Simulation summary

Zn2In2O5 in P63/mmc was studied in DFT-PBEsol, where its average volume per atom equals 12.8 Å^3/atom.
Pb$_3$HfNb$_2$O$_9$ in Cmmm, no. 65 (under biaxial strain of -2% in the (001) plane) was studied in WC, where its average volume per atom equals 13.1 Å^3/atom.
monoclinic RhBi$_2$ was studied in r2SCAN+rVV10, where its density of states within about 0.4 eV of the Fermi energy equals 0.295 states/eV per atom.
Within PET-OMat-S (machine-learned potential), HfPdSi$_4$ in Amm2, no. 38 (under 4 GPa) is found to have an average volume per atom of 15.0 Å^3/atom.
Within LAK, a two-dimensional structure of BiSb$_5$Se$_9$ (uniaxial strain of +2.4% in the sheet plane, transverse to the shortest primitive vector) is found to have an electron affinity of 4.68 eV.
Au3Sn in Pm-3m was studied in DFT (LDA), where its heat of formation equals -0.03 eV/atom.
Within MS2, Zn$_2$SSe in P3m1, no. 156 is found to have a conduction-band effective mass of 0.16 m_0.
cubic aluminum fluoride was studied in DFT-PBEsol, where its theoretical minimum direct band gap equals 8.260 eV. When AlF3 (R-3c) is measured, the band gap is 11.0 eV (approximate value).
γ-triphosphorus pentanitride (under biaxial strain of -2.4% in the (001) plane) was studied in DFT (LDA), where its strain energy per atom equals 20.55 meV/atom and its ⟨σ$_∥$⟩ (tension positive) equals -15.38 GPa.
Within AM05, BeVMn in Ama2, no. 40 is found to have a theoretical bandgap of 0.00 eV.
Within MACE-MPA-0 (machine-learned potential), Sn$_2$LaNbO$_6$ in C2/m, no. 12 is found to have an isotropic shear modulus μ (Hill approximation) of 37.57 GPa, a VRH-averaged elastic modulus E of 97.53 GPa, a polycrystalline Poisson's ratio ν (Hill average) of 0.298, a longitudinal wave velocity of the polycrystalline aggregate of 4.727 km s⁻¹, a S-wave velocity of the polycrystalline material of 2.536 km s⁻¹ and a Debye temperature derived from elastic moduli of 334.2 K.
Within DFT-r2SCAN, TaW3GeSi7 in Cm is found to have an average volume per atom of 13.9 Å^3/atom.